Within AM05, HfMo2C3 in P-3m1 is found to have a theoretical E_gap of 0.00 eV.

Within MS2, trigonal TaTiVN3 in No. 143 (remark: doubtful: it includes the strain energy of another functional's geometry) is found to have a heat of formation of -1.25 eV atom⁻¹.